Simulation summary

Experimentally, Cu2ZnSiS4 (Pmn21) has a band gap of 2.94 eV (orthorhombic, wurtzite-derived). DD-RSH-CAM with spin-orbit coupling predicts that wurtzite-stannite Cu2ZnSiS4 (based on the r2SCAN crystal structure) has a theoretical Eg of 3.29 eV.